First-principles data

cubic Ni12Zn3Ge (nickel zinc germanide) [Im-3m, #229] by DFT (PBEsol) -> N(E) within ~0.4 eV of E_F 1.143 states/eV per atom, spin polarization near the Fermi level -32.42 %, largest local spin magnetic moment μ_spin 0.355 Bohr magnetons, excess enthalpy over a mechanical mixture of Pm-3m Ni3Ge and Pm-3m Ni3Zn 2.651 meV/atom
hexagonal MgLaSn intermetallic [P6_3/mmc, #194] by DFT (r2SCAN) -> N(E) within ~0.4 eV of E_F 0.310 states/eV per atom
tetragonal Ti4ZnAl11 intermetallic [P4mm, #99] by HISS -> N(E) within ~0.4 eV of E_F 0.254 states/eV per atom
TiRh2Al [I4/mmm], neutral Rh vacancy, 32-atom cell by r2SCAN+SOC -> N(E) within ~0.4 eV of E_F 0.358 states/eV per atom
tetragonal Pt9Sn2Bi intermetallic [P4/mmm, #123], V(Pt)[0] (site 1 of 4), cell size N_atoms = 24 by r2SCAN+SOC -> N(E) within ~0.4 eV of E_F 0.457 states/eV per atom
PtZn2Al [P63/mmc] by GAM -> N(E) within ~0.4 eV of E_F 0.244 states/eV per atom
rhombohedral Ca2Rh3P (calcium rhodium phosphide) [R-3m, #166], Ca(Rh)[0], cell size N_atoms = 24 by WC -> N(E) within ~0.4 eV of E_F 0.494 states/eV per atom
Hf4NbC5 [C2/m] by TM -> N(E) within ~0.4 eV of E_F 0.211 states/eV per atom